Calculated properties

## initially bare Al(111), then modified (added Cl: 7.3 per nm²), recoil ejection of Cl from the surface, kick along the outward normal to the Cl atom, which has 1 Cl-Al bond to the surface and is outermost, 0.83 nm² cell at 0 K, one trajectory after a recoil of 6.661 eV
r2SCAN molecular dynamics results
Cl rise (t = 9.02 fs): 0.52 angstrom
Cl rise (t = 19.54 fs): 1.06 angstrom
Cl rise (t = 32.09 fs): 1.59 angstrom
Cl rise (t = 44.57 fs): 2.03 angstrom
Cl rise (t = 62.09 fs): 2.56 angstrom
Cl rise (t = 78.56 fs): 3.01 angstrom

## rearranged amorphous Si3N4 with NH2 and NH, then modified by adding 0.9 HCl per nm², recoil ejection of Cl from the surface, PKA: Cl with 1 Cl–Si bond to the surface, depth from topmost atom: 0.42 Å, E_PKA = 6.127 eV, direction: outward normal, cell: 1.16 nm², temperature: 0 K, one trajectory
r2SCAN molecular dynamics results
remark: the fragment may still share charge with the slab where its flight was stopped; a learned potential made the glass
Cl rise (t = 10.3 fs): 0.57 angstrom
Cl rise (t = 19.3 fs): 1.02 angstrom
Cl rise (t = 31.3 fs): 1.54 angstrom
Cl rise (t = 44.8 fs): 2.04 angstrom
Cl rise (t = 59.8 fs): 2.54 angstrom